{"compound": "I4/mmm Sr2TiO4(110) on P63mc CdSe(11-20)", "method": "r²SCAN+rVV10", "work of separation [J/m²]": 0.678, "shortest distance across [Å]": 2.22, "interface dipole [eV]": -1.30}
{"compound": "Au(111) (Fm-3m)/CaMg2N2(0001) (P-3m1) junction", "method": "r²SCAN+rVV10", "remark": "this method failed a lab check: work of separation", "work of separation [J/m²]": 1.35}